Computed values

InGa5Sb6 (space group R3) by r²SCAN0 => computed smallest direct gap 1.332 eV
Hf2TiNbN4 (space group P2/m) by hybrid DFT (HSE06) => density of states within about 0.2 eV of the Fermi level 0.316 states/eV per atom
Ta2Cu (space group P21/m) by DFT (r2SCAN) => volume 15.9 Å³ per atom
BaRhSnGe2 (space group I4mm), constrained to the BaNiSnGe2 lattice by DFT (PBEsol) => phonon-limited resistivity at 300 K 19.7 μΩ cm
LiLaSe2 (space group R-3m) by DFT (r2SCAN) => volume 26.0 Å³ per atom
Pb2SnSTe2 (space group Cm) by PET-OMat-S (machine-learned potential) => volume 31.8 Å³ per atom
La3FeRu2Co6 (space group C2/m) by r²SCAN-L (remark: doubtful: it includes the strain energy of another functional's geometry) => formation energy -0.08 eV per atom
15R-SiC, pressure: 20 GPa by DFT (r2SCAN) => static dielectric constant 9.6; vs experiment: SiC (15R, R3m) at ambient pressure: static permittivity = 9.7 (in the basal plane)